{"compound": "3C-silicon carbide", "system": "Cu_Si defect, total magnetic moment 3 μB for q = 0 and 2 μB for q = -1", "method": "HSE06 + one-dimensional multiphonon theory", "remark": "the spin is unsure; the carrier changes its orbital on the way; from an extrapolated curve; other routes probably dominate; such values missed their lab check badly, and real capture can be far faster", "hole trapping cross-section at 150 K, direct multiphonon mechanism, trap charge -1 before capture [cm²]": 3.1e-20, "hole trapping cross-section at 450 K, direct multiphonon mechanism, trap charge -1 before capture [cm²]": 7.8e-20, "hole trapping coefficient at 300 K via direct multiphonon emission, trap charge state -1 prior to capture [cm³/s]": 3.3e-13, "Ea(σp) near 300 K, q = -1 before capture [eV]": 0.03}